Simulation summary

[DFT-PBEsol] orthorhombic Hf2VCN2(010) in Imm2, film 6.6 angstroms in thickness: DOS within ~0.2 eV of EF = 0.310 states/eV per atom, DOS spin polarization near EF = 11.16 %
[DFT-PBEsol] L12 FePd3(111), film 8.8 angstroms in thickness: DOS within ~0.2 eV of EF = 0.846 states/eV per atom, DOS spin polarization near EF = -46.08 %, highest spin moment of any atom = 3.212 μ_B